Simulation summary

heavily doped Ge (Fd-3m) with Sb substituting for 0.463% of the host atoms (2.0×10²⁰ cm⁻³), neutral dopants arranged periodically, fixed undoped r2SCAN cell, without spin-orbit interaction, E_c evaluated at L | r²SCAN (remark: not checked against measurements) | number of free electrons per dopant 1
ZnO (hexagonal, P63mc) with 6.25% La occupancy on the Zn site (2.6×10²¹ cm⁻³), without spin-orbit coupling, periodic arrangement of neutral dopant atoms, undoped bulk r2SCAN cell dimensions | TASK on r2SCAN geometries (remark: not checked against measurements) | number of free electrons per dopant 1
R3m InGaZnO4 with Zr substituted for 6.25% of the Zn atoms (7.7×10²⁰ cm⁻³), layered Ga/Zn ordering, periodically repeated neutral impurities, r2SCAN lattice of the pure host crystal, spin-orbit coupling not included | r²SCAN (remark: not checked against measurements) | number of free electrons per dopant 2
crystalline Si3Ge (P-4m2) with 3.8×10²⁰ cm⁻³ of As impurities at 3.12% Ge-site occupancy, ordered alloy, periodically repeated neutral dopants, lattice constants fixed at the undoped r2SCAN values, no SOC | LAK on r2SCAN geometries (remark: not checked against measurements) | number of free electrons per dopant 1
bulk SnO2 (P42/mnm) in which Sb substitutes for 4.17 mol% of the Sn (dopant density 1.1×10²¹ cm⁻³), without spin-orbit coupling, periodic arrangement of neutral dopant atoms, undoped bulk r2SCAN cell dimensions | HSE06 on r2SCAN geometries (remark: not checked against measurements) | number of free electrons per dopant 1 | calculated band gap of the undoped host 2.828 eV
InGaZnO4 (R3m) with Zr on 25% of the Zn sites (3.1×10²¹ cm⁻³), crystal with Ga and Zn in separate layers, periodic array of neutral dopants, at the undoped r2SCAN lattice, no spin-orbit coupling | r²SCAN (remark: not checked against measurements) | number of free electrons per dopant 2
ZnO:Al (P6₃mc) with [Al] = 5.9×10²⁰ cm⁻³ (1.39% of Zn sites), without spin-orbit coupling, periodic arrangement of neutral dopant atoms, undoped bulk r2SCAN cell dimensions | r²SCAN (remark: not checked against measurements) | number of free electrons per dopant 1
GaN (hexagonal, P63mc) with 6.25% Sn occupancy on the Ga site (2.7×10²¹ cm⁻³), without spin-orbit coupling, periodic arrangement of neutral dopant atoms, undoped bulk r2SCAN cell dimensions | LAK on r2SCAN geometries (remark: not checked against measurements) | number of free electrons per dopant 1
GaN (hexagonal, P63mc) with 2.78% Te occupancy on the N site (1.2×10²¹ cm⁻³), without spin-orbit coupling, periodic arrangement of neutral dopant atoms, undoped bulk r2SCAN cell dimensions | LAK on r2SCAN geometries (remark: not checked against measurements) | number of free electrons per dopant 1
ZnO (P63mc) with B on 6.25% of the Zn sites (2.6×10²¹ cm⁻³), periodic array of neutral dopants, at the undoped r2SCAN lattice, no spin-orbit coupling | HSE06 on r2SCAN geometries (remark: not checked against measurements) | number of free electrons per dopant 1 | calculated band gap of the undoped host 2.514 eV
3C polytype of SiC (F-43m) in which tellurium substitutes for 1.56% of the silicon atoms (7.6×10²⁰ dopants per cm³), without spin-orbit coupling, periodic arrangement of neutral dopant atoms, undoped bulk r2SCAN cell dimensions | LAK on r2SCAN geometries (remark: not checked against measurements) | number of free electrons per dopant 2
bulk SnO2 (P42/mnm) in which Br substitutes for 3.12 mol% of the O (dopant density 1.7×10²¹ cm⁻³), periodic array of neutral dopants, at the undoped r2SCAN lattice, site symmetry m, no spin-orbit coupling | r²SCAN (remark: not checked against measurements; another form is close in energy, and other methods may prefer it) | number of free electrons per dopant 1
Si (Fd-3m) with Sb on 1.56% of the Si sites (7.7×10²⁰ cm⁻³), periodic array of neutral dopants, at the undoped r2SCAN lattice, no spin-orbit coupling | HSE06 on r2SCAN geometries (remark: not checked against measurements) | number of free electrons per dopant 1 | calculated band gap of the undoped host 1.142 eV
heavily antimony-doped 4H-SiC (P6_3mc) with 0.781% silicon-site substitution (3.8×10²⁰ cm⁻³), neutral impurity under periodic boundary conditions, hexagonal-layer site surrounded by 4 C, site-symmetry group 3m, cell held at the undoped r2SCAN lattice, without spin-orbit coupling | r²SCAN (remark: not checked against measurements; another form is close in energy, and other methods may prefer it) | number of free electrons per dopant 1
monoclinic β polymorph of Ga2O3 (C2/m) with Ga-site Ce doping (site fraction 4.17%, dopant density 1.6×10²¹/cm³), r2SCAN cell dimensions of the dopant-free crystal, periodic neutral dopants on 6-coordinate sites with O ligands, local point group m, spin-orbit effects excluded | r²SCAN (remark: not checked against measurements; one dopant per cell can't show mixed charge states; dopant states pin the Fermi level, so the carrier count is an estimate) | number of free electrons per dopant 0.20
β-Ga2O3 (C2/m) with Zr on 1.67% of the Ga sites (6.3×10²⁰ cm⁻³), periodic array of neutral dopants, site beside 6 O, at the undoped r2SCAN lattice, no spin-orbit coupling | LAK on r2SCAN geometries (remark: not checked against measurements) | number of free electrons per dopant 1